DFT results

When BeHgS₂ [P4̄m2] is calculated with GLLB-SC, the calculated minimum direct energy gap is 2.164 eV. We ran DFT (LDA) on LuPtSi [Pnma] and found that its density of states within about 0.4 eV of the Fermi energy is 0.387 states/eV per atom.